Computed values

[PBE+rVV10L] Mn3Ge (space group Pm-3m, cubic): average DOS within approximately ±0.2 eV of the Fermi level = 1.082 states/eV per atom, average Fermi velocity = 1.942 10⁵ m/s, spin polarization P close to the Fermi level = 57.95 %
[SevenNet-0 (machine-learned potential)] TaNb5C6 (space group P-6, hexagonal), biaxially strained by -2% in the (0001) plane: average volume per atom = 12.1 Å³ per atom
[DFT-PBEsol] AgCu2Al (space group R3m, rhombohedral), external pressure of 1.5 GPa: average volume per atom = 13.3 Å³ per atom
[DFT-PBEsol] RuCo8Ni (space group P3m1, trigonal): mass per unit volume = 9.764 g cm⁻³, average nearest-neighbor distance ⟨dNN⟩ = 2.432 angstrom, length of lattice vector a = 2.500 angstrom, lattice parameter c = 19.84 angstrom, mean distance between the ruthenium site and the 12 closest atoms = 2.517 angstrom
[DFT-PBEsol] HfSi3O8 (space group Fmm2), at 1.5 GPa: average volume per atom = 20.2 Å³ per atom
[DFT-PBEsol] rutile tin(IV) oxide (space group P42/mnm, tetragonal), biaxially strained by +0.8% in the (001) plane: energy relative to the unstrained structure = 1.178 meV/atom, ⟨σ∥⟩ (tension positive) = 2.243 GPa
[GW (G0W0 from PBE)] zinc metasilicate (ZnSiO3) (space group R32, rhombohedral): calculated Eg = 5.51 eV
[DFT-r2SCAN] GeSi3O8 (space group C2), +1.2% biaxial strain in the (001) plane: length of lattice vector a = 7.153 angstrom, unit cell dimension b = 7.148 angstrom, lattice parameter c = 6.945 angstrom, mass per unit volume = 2.665 g cm⁻³, average nearest-neighbor distance ⟨dNN⟩ = 1.626 angstrom, d_min(O–first shell) = 1.611 angstrom
[DFT-PBEsol] BeNi (space group Pm-3m, cubic): average volume per atom = 8.7 Å³ per atom
[MACE-MPA-0+D3(BJ) (machine-learned potential)] ScCu2GaO4 (space group P-3m1, trigonal), external pressure of 3 GPa: average volume per atom = 11.8 Å³ per atom
[MEAM (force field)] one-dimensional long-period superstructure PdCu3 (space group P4/mmm), +1.8% shear strain between [001] and [100]: energy relative to the unstrained structure = 0.978 meV/atom, shear stress = 1.448 GPa
[CHGNet 0.3.0 (machine-learned potential)] RuCoSnAl (space group P4mm, tetragonal), biaxially strained by +2% in the (001) plane: average volume per atom = 14.6 Å³ per atom
[PET-OMat-S (machine-learned potential)] PdAu2Sn (space group Fm-3m, cubic): lowest Γ-point phonon frequency excluding acoustic modes (imaginary reported as negative) = 82.23 cm⁻¹
[DFT-PBEsol] zinc-blende ZnS, biaxially strained by -1% in the (111) plane: energy relative to the unstrained structure = 2.141 meV/atom
[MACE-MPA-0 (machine-learned potential)] HfZrGe2O8 (space group I-4m2, tetragonal) (remark: without LO-TO splitting): highest Γ-point phonon frequency = 851 cm⁻¹
[LAK] W (space group Im-3m): average DOS within approximately ±0.2 eV of the Fermi level = 0.348 states/eV per atom, average Fermi velocity = 8.696 10⁵ m/s, Voigt–Reuss–Hill shear modulus = 152.5 GPa, Hill Young's modulus EH = 392.6 GPa, elastic stiffness coefficient c11 = 538.9 GPa, elastic stiffness coefficient c12 = 192.4 GPa [experimental value: shear modulus 150 GPa, Young's modulus 410 GPa (wire), C11 533 GPa (bcc), C12 205 GPa (cubic, single crystal, 298 K, adiabatic)]